Relaxed structures from a DFT study of interstitial Si near the interface of HfO2/SiO2 on Si(001)

They can include metastable forms and reference structures, such as a clean host or a free molecule. Learned potentials proposed many of the starting structures, and made any amorphous part.

A periodic cell (H4Hf33O130Si123), relaxed in r2SCAN:
290
Lattice="10.8885 0 0 0 10.8885 0 1.0762 -0.3654 37.9438" pbc="T T T"
O 2.865 2.76 0.125
O 8.329 8.141 0.173
Si 9.476 9.294 0.234
Si 4.048 3.882 0.262
Si 1.606 1.76 0.401
Si 2.02 7.075 0.355
Si 4.116 9.416 0.39
Si 7.528 1.824 0.546
Si 7.214 6.997 0.471
Si 9.198 3.608 0.579
Si 0.258 8.178 1.517
Si 2.843 0.081 1.591
Si 5.691 2.812 1.628
Si 8.505 0.049 1.691
Si 3.049 5.494 1.698
Si 5.648 8.227 1.716
Si 0.117 2.798 1.833
Si 8.325 5.415 1.772
Si 4.287 1.411 2.951
Si 1.577 4.193 3.047
Si 9.8 6.828 2.973
Si 1.544 9.563 2.975
Si 7.05 9.606 3.02
Si 6.943 4.136 3.135
Si 4.359 6.838 3.106
Si 9.8 1.328 3.172
Si 8.42 8.202 4.344
Si 5.646 0.063 4.359
Si 8.365 2.741 4.418
Si 2.945 2.774 4.352
Si 0.231 5.527 4.417
Si 2.928 8.224 4.363
Si 0.275 -0.017 4.471
Si 5.663 5.503 4.511
Si 4.301 9.581 5.74
Si 1.623 1.41 5.766
Si 6.995 1.4 5.76
Si 4.266 4.119 5.778
Si 9.749 4.129 5.752
Si 1.583 6.883 5.76
Si 7.075 6.874 5.782
Si 9.749 9.535 5.772
Si 8.375 0.035 7.091
Si 2.969 0.058 7.138
Si 0.23 2.768 7.109
Si 5.653 2.771 7.117
Si 2.925 5.511 7.112
Si 8.41 5.489 7.142
Si 0.221 8.199 7.142
Si 5.678 8.231 7.114
Si 4.331 1.422 8.503
Si 9.728 1.403 8.451
Si 7.014 4.127 8.479
Si 1.576 4.157 8.472
Si 9.76 6.848 8.519
Si 4.309 6.852 8.469
Si 1.584 9.57 8.478
Si 7.043 9.587 8.486
Si 11.066 0.022 9.804
Si 5.71 0.069 9.85
Si 2.973 2.829 9.816
Si 8.363 2.751 9.832
Si 5.664 5.496 9.843
Si 2.967 8.223 9.836
Si 11.114 5.486 9.869
Si 8.383 8.217 9.862
Si 1.571 1.426 11.044
Si 9.695 4.13 11.181
Si 1.603 6.865 11.201
Si 7.003 6.863 11.214
Si 4.367 9.581 11.179
Si 9.721 9.581 11.249
Si 7.043 1.405 11.27
Si 4.333 4.156 11.252
Si 2.97 0.13 12.372
Si 11.081 2.704 12.411
Si 5.693 2.782 12.636
Si 8.348 5.502 12.57
Si 2.985 5.565 12.594
Si 5.698 8.239 12.623
Si 11.128 8.22 12.562
Si 8.345 0.007 12.681
Si 1.543 4.092 13.697
Si 1.687 9.653 13.734
Si 4.279 1.368 13.885
Si 9.811 1.367 13.903
Si 9.746 6.867 13.914
Si 7.021 4.159 14.033
Si 4.276 6.972 14.038
Si 7.016 9.544 14.159
Si 2.637 2.566 15.048
Si 10.949 5.233 15.057
Si 0.578 0.23 15.153
Si 8.755 3.001 15.168
Si 3.301 8.826 15.211
Si 5.097 10.479 15.213
Si 5.868 5.823 15.313
Si 8.262 7.9 15.447
O 1.586 1.438 15.602
O 9.857 4.13 15.661
O 7.098 6.802 15.759
H 0.853 5.853 16.142
O 3.08 3.377 16.388
O 8.241 2.199 16.504
H 5.332 0.102 16.595
O 11.22 10.294 16.557
O 5.12 5.516 16.733
O 2.514 8.7 16.679
O 8.964 8.137 16.925
Si 1.311 9.415 17.528
O 6.497 3.606 17.752
Si 2.622 3.424 17.941
Si 7.886 2.801 17.962
O 10.085 5.97 17.996
O 1.098 4.017 18.076
Si 5.342 4.691 18.097
Si 9.826 7.556 18.18
O 11.255 8.309 18.236
O 9.24 3.55 18.471
O 2.729 1.94 18.553
O 3.861 4.249 18.617
Si 10.536 4.545 18.647
Si 6.234 9.129 18.668
O 2 10.317 18.679
O 7.445 1.643 18.99
O 6.015 5.527 19.303
Si 2.119 0.811 19.519
O 8.989 7.816 19.584
O 0.631 1.354 19.901
O 6.759 10.201 19.945
O 10.737 4.771 20.222
Si 7.624 0.713 20.272
O 9.192 0.362 20.391
Si 6.385 5.154 20.834
O 2.981 0.598 20.858
Si 10.46 1.095 21.064
O 7.831 4.509 21.119
Si 9.161 8.02 21.203
Hf 5.89 8.7 21.292
O 5.267 4.124 21.434
O 6.324 6.621 21.551
O 10.331 8.975 21.59
O 7.103 1.246 21.668
O 3.244 5.746 21.685
Hf 9.736 4.5 21.843
O 10.072 2.455 21.919
O 9.285 6.599 22.036
O 4.098 8.225 22.005
O 7.799 8.58 21.98
O 2.842 3.125 22.175
Si 3.88 4.345 22.205
O 1.508 7.67 22.18
O 11.057 0.291 22.331
Si 2.962 7.145 22.431
O 5.217 10.411 22.55
Hf 3.197 0.997 22.79
Hf 0.662 9.232 23.141
O 11.308 4.835 23.156
Hf 7.571 6.642 23.339
O 2.537 9.955 23.318
Hf 6.534 0.842 23.541
O 4.903 2.013 23.612
O 1.609 1.789 23.754
O 6.477 5.003 23.828
O 3.837 4.584 23.861
O 8.867 4.875 23.943
Hf 10.444 1.534 23.97
O 8.412 1.979 24.008
O 3.312 7.164 24.09
O 5.867 7.592 24.075
Hf 4.438 9.189 24.104
Hf 1.845 3.801 24.178
O 11.451 7.819 24.682
O 10.617 10.585 24.728
Hf 10.435 6.022 24.759
O 8.725 7.45 24.79
O 6.251 10.115 24.84
Hf 7.513 3.595 25.004
Hf 5.036 5.906 24.998
O 3.748 0.331 25.054
O 10.995 3.072 25.259
O 6.577 1.643 25.545
O 1.375 5.465 25.496
Hf 4.539 2.206 25.736
O 2.712 3.008 25.916
O 5.598 3.999 25.936
Hf 2.157 7.306 26.019
O 3.708 8.772 26.016
O 6.7 6.26 26.337
O 3.765 6.012 26.527
O 8.598 9.758 26.526
O 9.77 5.98 26.621
Hf 6.815 -0.252 26.731
O 1.451 0.767 26.834
Hf 8.291 7.577 26.788
Hf 10.519 10.408 26.79
O 7.996 3.739 26.901
O 1.277 9.111 26.872
Hf 3.019 10.466 26.894
O 9.924 1.442 27.024
Hf 0.938 2.708 27.165
O 4.688 0.878 27.358
O 6.475 8.816 27.547
Hf 6.509 4.9 27.896
O 9.971 7.934 28.021
O 1.955 6.902 28.086
O 7.264 1.108 28.181
O 10.382 3.9 28.204
O 2.233 3.789 28.33
Hf 8.871 2.477 28.37
O 4.902 3.652 28.451
Hf 3.382 5.464 28.504
O 8.017 6.161 28.561
Hf 9.948 5.842 28.758
O 5.228 6.378 28.859
O 2.773 9.718 28.857
O 10.614 10.326 28.872
Hf 0.833 8.503 28.974
Hf 5.595 1.856 29.202
O 0.926 1.856 29.343
O 7.297 3.451 29.398
Hf 5.76 8.326 29.383
O 5.405 10.486 29.672
O 3.723 1.501 29.899
O 11.066 6.929 30.114
Hf 2.353 2.962 30.206
O 9.276 1.871 30.269
O 2.908 5.102 30.391
O 7.379 8.216 30.358
Hf 3.595 10.358 30.517
Hf 10.895 0.483 30.581
O 9.534 4.659 30.737
O 4.395 8.465 30.881
O 0.926 9.357 30.879
O 5.847 2.494 31.234
Hf 7.924 3.236 31.388
O 1.94 0.855 31.605
O 1.049 3.681 31.655
Si 7.709 8.402 31.929
Si 10.572 4.5 31.956
O 3.496 3.37 32.078
O 7.069 4.921 32.067
Hf 11.163 7.861 32.13
O 9.17 7.838 32.19
O 9.879 0.086 32.275
O 2.391 7.204 32.254
O 7.46 9.946 32.316
Si 4.829 2.59 32.51
Hf 2.51 5.177 32.463
O 7.807 1.702 32.625
O 11.231 5.81 32.622
O 6.497 7.584 32.74
O 3.203 9.832 32.695
Si 8.407 0.242 32.92
O 4.258 1.107 32.886
O 4.722 5.938 32.943
Hf 4.053 7.948 32.947
Si 2.743 0.47 32.992
O 9.752 3.592 33.06
Si 6.372 5.933 33.083
O 5.444 3.31 33.838
O 11.197 8.723 33.916
O 1.923 0.778 34.314
O 2.432 5.203 34.426
O 8.26 0.069 34.546
O 7.187 5.838 34.495
Si 9.977 3.443 34.72
O 3.412 7.624 34.807
O 11.503 2.886 35.058
O 9.257 7.474 35.227
O 3.484 2.545 35.319
O 8.78 2.519 35.252
O 9.636 4.92 35.273
Si 10.753 8.148 35.348
Si 1.953 1.963 35.432
Si 5.112 2.802 35.366
Si 2.438 6.464 35.435
O 6.194 1.573 35.523
Si 8.484 6.068 35.459
Si 7.808 1.248 35.554
O 11.82 6.993 35.727
O 5.442 3.822 36.598
O 10.806 9.243 36.58
O 1.863 1.284 36.902
O 2.872 5.905 36.901
O 7.865 6.012 36.961
O 8.16 0.792 37.055
H 5.84 9.623 37.122
H 10.765 3.668 37.196
O 4.11 7.914 37.859

A periodic cell (H4Hf33O130Si123), relaxed in r2SCAN:
290
Lattice="10.8885 0 0 0 10.8885 0 1.0762 -0.3654 37.9438" pbc="T T T"
O 2.88 2.755 0.12
O 8.349 8.126 0.179
Si 9.482 9.293 0.245
Si 4.056 3.886 0.258
Si 1.623 1.755 0.41
Si 2.035 7.073 0.369
Si 4.139 9.402 0.358
Si 7.542 1.819 0.548
Si 7.228 6.989 0.483
Si 9.221 3.598 0.562
Si 0.28 8.184 1.508
Si 2.875 0.071 1.562
Si 5.712 2.819 1.612
Si 8.526 0.051 1.69
Si 3.073 5.494 1.698
Si 5.668 8.23 1.704
Si 0.137 2.801 1.827
Si 8.357 5.405 1.756
Si 4.318 1.403 2.919
Si 9.832 6.818 2.945
Si 1.604 4.189 3.031
Si 1.58 9.561 2.95
Si 7.075 9.601 3.002
Si 6.974 4.131 3.115
Si 4.392 6.836 3.091
Si 9.831 1.324 3.158
Si 5.677 0.061 4.327
Si 2.979 2.766 4.315
Si 2.961 8.223 4.335
Si 8.455 8.192 4.305
Si 0.315 -0.019 4.44
Si 8.396 2.736 4.392
Si 0.263 5.526 4.389
Si 5.702 5.501 4.484
Si 1.665 1.405 5.726
Si 7.031 1.391 5.722
Si 4.303 4.11 5.733
Si 9.787 4.124 5.713
Si 1.618 6.88 5.721
Si 7.12 6.869 5.742
Si 9.791 9.522 5.721
Si 4.339 9.577 5.702
Si 8.421 0.018 7.031
Si 3.013 0.057 7.092
Si 0.275 2.764 7.057
Si 5.687 2.761 7.067
Si 2.967 5.507 7.057
Si 8.454 5.484 7.097
Si 0.263 8.198 7.094
Si 5.726 8.226 7.061
Si 9.782 1.379 8.376
Si 7.054 4.114 8.411
Si 1.626 4.15 8.41
Si 4.36 6.843 8.401
Si 1.639 9.563 8.42
Si 7.089 9.58 8.427
Si 4.373 1.414 8.457
Si 9.807 6.847 8.462
Si 11.13 0.019 9.737
Si 8.404 2.716 9.73
Si 5.76 0.058 9.79
Si 3.02 2.831 9.761
Si 0.286 5.488 9.793
Si 5.702 5.477 9.768
Si 3.04 8.227 9.763
Si 8.425 8.211 9.797
Si 1.634 1.419 10.986
Si 9.741 4.099 11.037
Si 7.032 6.846 11.124
Si 1.694 6.859 11.108
Si 4.433 9.574 11.132
Si 7.089 1.399 11.194
Si 4.387 4.147 11.2
Si 9.779 9.58 11.159
Si 3.06 0.151 12.323
Si 11.117 2.717 12.301
Si 8.378 5.432 12.4
Si 11.214 8.218 12.426
Si 3.061 5.579 12.535
Si 8.4 0.003 12.581
Si 5.748 2.766 12.58
Si 5.751 8.204 12.57
Si 1.603 4.086 13.57
Si 9.831 6.765 13.635
Si 1.742 9.664 13.623
Si 9.823 1.415 13.785
Si 4.372 1.365 13.889
Si 7.076 4.162 13.945
Si 4.337 6.957 14.038
Si 7.132 9.494 14.047
Si 10.992 5.211 14.915
Si 0.609 0.303 14.958
Si 2.685 2.615 14.97
Si 8.779 3.016 15.115
Si 3.335 8.857 15.133
Si 8.483 7.806 15.197
Si 5.215 10.422 15.16
Si 5.987 5.816 15.29
O 1.638 1.464 15.475
O 9.909 4.13 15.572
O 7.246 6.794 15.644
H 0.823 5.917 16.003
O 2.952 3.552 16.281
O 11.135 10.394 16.337
O 8.227 2.253 16.457
H 5.482 -0.044 16.567
O 2.487 8.828 16.575
O 5.344 5.45 16.748
Si 9.635 7.657 17.319
Si 1.187 9.492 17.317
Si 2.513 3.566 17.842
O 9.837 6.103 17.838
O 11.045 8.339 17.79
O 6.406 3.394 17.918
O 8.302 8.453 17.904
Si 7.898 2.748 17.965
O 1.016 4.23 18.062
Si 5.359 4.618 18.129
O 2.582 2.025 18.328
O 9.171 3.658 18.41
O 3.805 4.303 18.536
O 1.741 10.387 18.546
Si 10.397 4.741 18.561
O 7.724 1.5 18.969
Si 2.017 0.898 19.321
O 6.011 5.424 19.376
Si 7.585 8.441 19.359
O 0.6 1.54 19.828
O 7.121 10.011 19.976
O 10.54 4.961 20.162
O 8.974 8.069 20.217
Si 7.772 0.613 20.304
O 9.331 0.355 20.645
O 2.963 0.65 20.604
Si 6.336 5.069 20.922
Si 10.615 1.181 21.111
O 7.793 4.456 21.245
Hf 5.867 8.53 21.346
O 5.142 4.096 21.465
O 7.048 1.194 21.601
O 3.018 5.717 21.713
O 6.28 6.497 21.704
O 4.001 8.092 21.704
Si 9.054 8.133 21.805
Hf 9.719 4.564 21.855
O 10.173 2.502 22.009
O 2.686 3.121 22.038
O 11.497 0.386 22.229
Si 3.717 4.331 22.161
O 1.396 7.804 22.163
O 9.31 6.623 22.415
Si 2.843 7.184 22.375
O 9.961 9.248 22.412
Hf 2.901 1.054 22.544
O 7.574 8.463 22.457
O 5.367 10.139 22.556
O 11.234 4.855 23.221
Hf 0.759 9.306 23.346
O 2.692 10.002 23.306
Hf 6.448 0.76 23.458
O 4.677 1.752 23.523
Hf 7.437 6.547 23.562
O 3.732 4.507 23.837
O 1.612 1.878 23.87
O 6.351 4.86 23.895
Hf 10.428 1.612 24.034
O 8.382 1.908 24.03
O 3.205 7.213 24.036
O 8.778 4.822 24.092
O 5.712 7.501 24.189
Hf 1.767 3.864 24.29
Hf 4.402 9.218 24.264
O 10.722 -0.2 24.793
Hf 10.331 6.063 24.794
O 11.425 7.857 24.785
O 8.653 7.444 24.921
O 6.221 10.08 24.885
Hf 4.906 5.795 25.046
Hf 7.428 3.509 25.058
O 3.742 0.167 25.294
O 10.915 3.066 25.345
O 6.451 1.608 25.462
O 1.275 5.475 25.553
Hf 4.407 2.105 25.687
O 2.646 3.029 25.999
O 5.484 3.91 26.021
Hf 2.091 7.29 26.117
O 3.656 8.684 26.152
O 6.642 6.199 26.337
O 8.601 9.767 26.549
O 3.656 5.942 26.565
O 9.741 5.985 26.69
Hf 6.828 10.628 26.737
O 7.919 3.695 26.95
Hf 8.237 7.558 26.884
Hf 10.511 10.423 26.855
O 1.457 0.755 26.967
O 1.24 9.105 26.978
O 9.899 1.437 27.094
Hf 2.996 10.418 27.071
Hf 0.905 2.692 27.259
O 4.61 0.987 27.448
O 6.471 8.824 27.582
Hf 6.45 4.881 27.931
O 9.897 7.919 28.122
O 7.209 1.12 28.177
O 1.898 6.889 28.163
O 10.326 3.886 28.26
Hf 8.822 2.466 28.425
O 2.173 3.788 28.413
O 4.833 3.727 28.594
Hf 3.347 5.454 28.59
O 7.952 6.134 28.602
Hf 9.893 5.819 28.82
O 5.174 6.416 28.867
O 10.567 10.323 28.922
O 2.714 9.668 29.02
Hf 11.651 8.481 29.062
Hf 5.533 1.881 29.206
O 0.869 1.851 29.413
O 7.243 3.434 29.438
Hf 5.732 8.332 29.425
O 5.374 10.47 29.678
O 3.685 1.487 29.965
O 11.02 6.883 30.181
O 9.208 1.845 30.321
Hf 2.311 2.942 30.27
O 7.348 8.183 30.402
O 2.864 5.091 30.466
Hf 10.841 0.463 30.647
Hf 3.611 10.358 30.613
O 9.479 4.635 30.782
O 4.412 8.464 30.962
O 11.676 9.33 30.957
O 5.795 2.476 31.265
Hf 7.859 3.208 31.435
O 1.886 0.818 31.655
O 0.996 3.655 31.706
Si 10.516 4.469 32
Si 7.658 8.376 31.978
O 3.438 3.339 32.142
O 7.019 4.905 32.099
Hf 11.101 7.82 32.193
O 9.823 0.093 32.339
O 2.346 7.177 32.298
O 9.111 7.804 32.261
O 7.41 9.925 32.345
Si 4.781 2.556 32.539
Hf 2.451 5.149 32.522
O 7.729 1.68 32.678
O 11.176 5.769 32.685
O 3.149 9.796 32.749
O 6.448 7.561 32.791
O 4.212 1.061 32.891
Si 8.343 0.224 32.964
Si 2.688 0.434 33.039
O 4.678 5.908 33.003
Hf 4.011 7.912 32.998
O 9.691 3.553 33.093
Si 6.329 5.909 33.126
O 5.417 3.269 33.858
O 11.172 8.707 33.957
O 1.885 0.749 34.364
O 2.382 5.181 34.481
O 7.158 5.811 34.528
O 8.195 0.036 34.585
Si 9.934 3.413 34.75
O 3.368 7.606 34.858
O 11.465 2.861 35.074
O 3.45 2.535 35.332
O 8.741 2.489 35.29
O 9.605 4.894 35.297
O 9.23 7.456 35.255
Si 5.079 2.787 35.39
Si 10.723 8.135 35.386
Si 1.92 1.952 35.46
Si 8.459 6.048 35.483
Si 2.397 6.445 35.483
Si 7.762 1.22 35.591
O 6.15 1.552 35.574
O 11.782 6.978 35.783
O 5.424 3.834 36.593
O 10.788 9.253 36.591
O 1.848 1.278 36.93
O 2.849 5.88 36.938
O 7.848 5.998 36.986
O 8.136 0.757 37.083
H 5.86 9.593 37.083
H 10.794 3.663 37.185
O 4.134 7.893 37.843

A periodic cell (H4Hf33O130Si123), relaxed in r2SCAN:
290
Lattice="10.8885 0 0 0 10.8885 0 1.0762 -0.3654 37.9438" pbc="T T T"
O 2.837 2.766 0.128
O 8.297 8.142 0.177
Si 9.445 9.294 0.244
Si 4.022 3.886 0.264
Si 1.585 1.758 0.412
Si 1.992 7.07 0.372
Si 4.085 9.409 0.359
Si 7.188 6.993 0.476
Si 7.505 1.821 0.551
Si 9.174 3.603 0.563
Si 0.23 8.178 1.51
Si 2.824 0.075 1.569
Si 5.667 2.814 1.615
Si 8.482 0.051 1.69
Si 3.029 5.495 1.701
Si 5.615 8.23 1.693
Si 0.088 2.802 1.824
Si 8.305 5.409 1.756
Si 4.261 1.409 2.923
Si 9.772 6.824 2.947
Si 1.547 4.197 3.027
Si 1.519 9.566 2.951
Si 7.015 9.607 2.993
Si 6.917 4.138 3.114
Si 4.337 6.846 3.091
Si 9.775 1.332 3.16
Si 5.615 0.063 4.325
Si 2.915 2.772 4.312
Si 2.898 8.229 4.335
Si 8.387 8.198 4.3
Si 0.251 -0.015 4.443
Si 8.334 2.742 4.392
Si 0.199 5.529 4.387
Si 5.639 5.506 4.483
Si 1.596 1.416 5.725
Si 6.96 1.399 5.719
Si 4.231 4.119 5.73
Si 9.718 4.135 5.713
Si 1.547 6.888 5.72
Si 7.049 6.881 5.74
Si 9.714 9.53 5.717
Si 4.269 9.587 5.701
Si 8.341 0.024 7.029
Si 2.938 0.067 7.09
Si 0.201 2.774 7.056
Si 5.61 2.767 7.063
Si 2.889 5.512 7.054
Si 8.379 5.497 7.093
Si 5.648 8.235 7.061
Si 11.069 8.203 7.089
Si 9.697 1.393 8.367
Si 6.969 4.131 8.4
Si 1.546 4.161 8.415
Si 4.271 6.856 8.394
Si 1.544 9.581 8.407
Si 7.004 9.593 8.429
Si 4.292 1.426 8.46
Si 9.725 6.856 8.466
Si 11.04 0.037 9.733
Si 8.316 2.733 9.713
Si 2.932 8.239 9.743
Si 5.669 0.067 9.797
Si 2.933 2.836 9.768
Si 5.608 5.487 9.757
Si 11.088 5.495 9.8
Si 8.339 8.224 9.797
Si 1.538 1.43 10.995
Si 9.657 4.091 11.036
Si 1.593 6.886 11.11
Si 6.936 6.854 11.11
Si 4.308 9.582 11.112
Si 7.002 1.431 11.182
Si 4.293 4.165 11.198
Si 9.685 9.603 11.156
Si 2.944 0.149 12.334
Si 11.022 2.716 12.326
Si 8.285 5.433 12.376
Si 11.11 8.245 12.435
Si 2.955 5.594 12.528
Si 5.612 8.204 12.528
Si 8.311 0.046 12.568
Si 5.656 2.787 12.577
Si 1.475 4.136 13.578
Si 9.692 6.8 13.614
Si 1.631 9.675 13.668
Si 9.746 1.406 13.832
Si 4.248 1.403 13.871
Si 6.999 4.178 13.94
Si 4.233 6.955 14.037
Si 6.935 9.57 13.951
Si 10.87 5.281 14.928
Si 2.587 2.673 14.962
Si 8.231 7.904 15.028
Si 0.541 0.312 15.053
Si 8.705 3.042 15.12
Si 3.238 8.846 15.148
Si 5.071 10.463 15.143
Si 5.898 5.823 15.282
O 1.545 1.528 15.49
O 9.809 4.179 15.581
O 7.094 6.889 15.629
H 0.725 5.974 16.004
O 2.937 3.602 16.261
O 9.25 8.222 16.261
H 5.408 -0.028 16.542
O 8.184 2.279 16.471
O 11.171 10.435 16.473
O 2.43 8.767 16.605
O 5.354 5.404 16.759
Si 1.221 9.506 17.429
Si 2.537 3.585 17.833
Si 9.656 7.748 17.766
O 9.928 6.128 17.931
Si 7.917 2.743 17.999
O 6.415 3.372 18.012
O 1.035 4.217 18.072
O 11.105 8.43 18.091
Si 5.374 4.61 18.159
O 2.654 2.04 18.286
O 9.189 3.668 18.422
O 3.814 4.32 18.548
Si 10.436 4.726 18.608
O 1.908 10.406 18.582
O 7.803 1.457 18.964
Si 2.138 0.933 19.325
Si 7.903 8.286 19.309
O 6.025 5.442 19.389
O 0.716 1.561 19.839
O 7.29 9.903 19.901
O 10.596 4.903 20.209
Si 7.897 0.521 20.265
O 9.256 8.084 20.314
O 9.467 0.297 20.586
O 3.108 0.727 20.596
Si 6.382 5.071 20.926
Si 10.719 1.147 21.1
Hf 6.004 8.52 21.243
O 7.845 4.473 21.252
O 5.199 4.084 21.47
O 4.111 8.09 21.537
O 7.178 1.076 21.579
O 3.089 5.735 21.685
O 6.321 6.492 21.716
Hf 9.769 4.512 21.896
Si 9.193 8.13 21.9
O 10.236 2.447 22.01
O 2.739 3.15 22.084
O 1.5 7.858 22.103
O 0.727 0.346 22.199
Si 3.778 4.36 22.164
Si 2.959 7.235 22.289
O 7.662 8.411 22.425
Hf 2.985 1.065 22.537
O 9.437 6.608 22.487
O 5.509 10.064 22.545
O 10.008 9.275 22.58
O 11.301 4.816 23.223
O 2.829 10.013 23.28
Hf 6.546 0.721 23.444
Hf 0.891 9.303 23.352
O 4.768 1.712 23.51
Hf 7.505 6.526 23.553
O 3.8 4.543 23.836
O 1.676 1.857 23.863
O 6.424 4.839 23.903
Hf 10.504 1.593 24.045
O 8.452 1.885 24.026
O 3.316 7.277 23.953
O 8.849 4.787 24.092
O 5.814 7.481 24.229
Hf 1.851 3.846 24.279
Hf 4.507 9.205 24.264
O 10.842 -0.201 24.813
Hf 10.405 6.054 24.776
O 11.519 7.841 24.769
O 8.713 7.419 24.926
O 6.319 10.068 24.884
Hf 7.496 3.485 25.068
Hf 4.993 5.783 25.06
O 3.83 0.143 25.309
O 10.99 3.047 25.347
O 6.528 1.587 25.466
O 1.354 5.466 25.532
Hf 4.488 2.077 25.693
O 2.724 3.006 25.985
O 5.554 3.89 26.026
Hf 2.161 7.277 26.12
O 3.726 8.662 26.148
O 6.712 6.177 26.361
O 8.681 9.747 26.549
O 3.72 5.931 26.559
O 9.82 5.975 26.682
Hf 6.916 10.617 26.74
Hf 8.308 7.537 26.886
Hf 10.587 10.408 26.86
O 1.538 0.74 26.987
O 7.988 3.677 26.959
O 1.312 9.088 26.982
O 9.966 1.421 27.094
Hf 3.072 10.396 27.077
Hf 0.975 2.673 27.253
O 4.677 0.98 27.458
O 6.535 8.821 27.585
Hf 6.521 4.864 27.947
O 9.967 7.904 28.125
O 7.277 1.104 28.186
O 1.953 6.865 28.157
O 10.398 3.87 28.258
Hf 8.894 2.45 28.433
O 2.244 3.764 28.405
O 4.897 3.719 28.603
Hf 3.413 5.433 28.587
O 8.029 6.113 28.608
Hf 9.969 5.803 28.814
O 5.233 6.406 28.872
O 10.634 10.308 28.926
O 2.785 9.642 29.025
Hf 0.828 8.465 29.067
Hf 5.593 1.863 29.214
O 0.916 1.839 29.418
O 7.304 3.411 29.443
Hf 5.777 8.327 29.423
O 5.43 10.468 29.692
O 3.736 1.478 29.967
O 11.083 6.869 30.185
O 9.264 1.83 30.331
Hf 2.357 2.93 30.269
O 7.392 8.169 30.397
O 2.902 5.084 30.457
Hf 3.664 10.352 30.622
Hf 10.891 0.449 30.653
O 9.53 4.623 30.774
O 4.465 8.46 30.971
O 11.73 9.318 30.962
O 5.842 2.467 31.272
Hf 7.911 3.196 31.439
O 1.933 0.809 31.654
O 1.041 3.644 31.709
Si 10.561 4.461 31.998
Si 7.699 8.358 31.973
O 3.481 3.333 32.134
O 7.054 4.893 32.089
Hf 11.141 7.81 32.194
O 9.866 0.075 32.344
O 2.385 7.172 32.298
O 9.151 7.783 32.252
O 7.454 9.907 32.344
Si 4.821 2.551 32.539
Hf 2.494 5.143 32.517
O 7.772 1.663 32.676
O 11.217 5.76 32.685
O 6.486 7.546 32.785
O 3.193 9.79 32.758
O 4.25 1.059 32.9
Si 8.384 0.208 32.965
Si 2.728 0.428 33.043
O 4.708 5.897 32.991
Hf 4.049 7.905 33.002
O 9.719 3.55 33.087
Si 6.359 5.894 33.113
O 5.438 3.273 33.863
O 11.188 8.706 33.957
O 1.905 0.743 34.356
O 2.411 5.172 34.476
O 7.175 5.791 34.521
O 8.217 0.025 34.586
Si 9.948 3.407 34.746
O 3.397 7.591 34.859
O 11.479 2.858 35.069
O 9.242 7.445 35.249
O 3.461 2.524 35.33
O 8.753 2.482 35.28
O 9.619 4.886 35.296
Si 5.088 2.782 35.39
Si 10.733 8.129 35.381
Si 1.93 1.945 35.454
Si 8.471 6.038 35.478
Si 2.414 6.436 35.478
Si 7.773 1.215 35.581
O 6.161 1.547 35.564
O 11.798 6.974 35.77
O 5.416 3.822 36.602
O 10.78 9.241 36.593
O 1.834 1.273 36.922
O 2.84 5.867 36.94
O 7.841 5.992 36.974
O 8.129 0.757 37.078
H 5.799 9.605 37.083
H 10.748 3.66 37.184
O 4.073 7.906 37.847
